DFT results

- Ca4 In1 Pd1 [C2/c, No. 15], (010) facet, t_film = 13.8 Å: HSE work function 2.99 eV
- C3 Nb2 V1 W1 [R3m, No. 160], (11-20) facet, t_film = 4.6 Å: GGA-PBEsol work function 3.97 eV
- Au1 Pd2 [C2/c, No. 15], (001) facet, t_film = 6.9 Å: r²SCAN work function 5.42 eV
- Fe1 Ga5 Ru4 [P4/mmm, No. 123], (110) facet, t_film = 8.4 Å: GGA-PBEsol work function 4.78 eV
- La1 Pb1 [I41/amd, No. 141], (001) facet, t_film = 11.0 Å: HSE12 work function 2.94 eV
- Cr1 Ni5 Zn4 [P4/mmm, No. 123], (110) facet, t_film = 5.5 Å: r²SCAN+rVV10 (remark: doubtful: the cells may be in different spin or electronic states, so their differences needn't come from the stated change) work function 4.64 eV
- Au2 Ca7 Pd2 [Imm2, No. 44], (010) facet, t_film = 22.9 Å: GGA-PBEsol work function 3.09 eV
- Bi1 Ir1 Th1, (110)-oriented film, roughly 7 Å in thickness, outermost Th sites occupied by Sc: HSEsol (remark: doubtful: this k-mesh is coarse for a metal) work function 4.00 eV
- CaZn [Pm-3m], (110) surface, 10.2 Å film: GGA-PBEsol work function 3.11 eV
- Ba2Pb [Pnma], (001) surface, 5.3 Å film: rev-vdW-DF2 work function 1.90 eV
- Ni7Ge2Si [I4/mmm], (100) surface, 7.2 Å film: N12 work function 4.27 eV
- Al2 Ca1 Pt1, (11-20)-oriented film, roughly 9 angstroms thick, using the ordered phase's crystallographic axes, outermost aluminum atoms replaced by indium: HSE work function 3.84 eV
- As1 Nb1 P1 Ta1 [Cm, No. 8], (010) facet, t_film = 6.7 Å: GGA-PBEsol work function 4.73 eV
- Cu2Al5, (101) film, about 8 Å thick, with Co for the outermost Cu: AM05 work function 4.00 eV
- YAsS [Pnma], (010) surface, 5.7 Å film: SCAN+rVV10 work function 4.76 eV
- B12 Np1 [Fm-3m, No. 225], (001) facet, t_film = 7.4 Å: v2-sregTM work function 5.22 eV
- Al2 Ni1 Rh1, (110)-oriented film, ca. 12 Å thick: SOGGA work function 4.86 eV
- alpha-CTa2, (11-20) facet, t_film = 7.7 Å: rev-vdW-DF2 work function 3.89 eV
- Al1 Pd2 Pt1 [I4/mcm, No. 140], (101) facet, t_film = 11.1 Å: BLYP work function 4.64 eV
- Al1 Mo2 Ti3 [P4/mmm, No. 123], (101) facet, t_film = 12.1 Å: HSE work function 3.46 eV
- Mg2 Ru1 Sn1 [P63/mmc, No. 194], (11-20) facet, t_film = 9.1 Å: HSE work function 4.19 eV
- Ga1 Ni8 Pt2 [C2/m, No. 12], (001) facet, t_film = 10.9 Å: GGA-PBEsol work function 4.94 eV
- RuIrCu [P4/nmm], (110) surface, 7.6 Å film: GGA-PBEsol work function 5.16 eV
- As2 S1 Sc6 [C2/m, No. 12], (010) facet, t_film = 3.7 Å: GGA-PBEsol work function 2.85 eV